First-principles data

1. gas-phase dissociative electron attachment e⁻ + InMe(nBu) → InMe + nBu⁻: r2SCAN-D4//ωB97X-D3(BJ) (remark: not checked against measurements) thermodynamic threshold energy at 0 K 1.08 eV